DFT results

Q: What does DFT (PBEsol) give for trigonal SnHgS2 [P-3m1, #164]?
A: The volume per atom is 25.1 Å^3/atom.

Task: estimate the vdW-DF result for rhombohedral NbS2H [R3m, #160].
Answer: volume per atom 16.3 Å^3/atom

Task: estimate the DFT (r2SCAN) result for In4Sb3As [Pm-3m].
Answer: volume per atom 27.0 Å^3/atom

Q: What does optB86b-vdW give for tetragonal YNiCdSi2 [I-4m2, #119]?
A: The volume per atom is 17.2 Å^3/atom.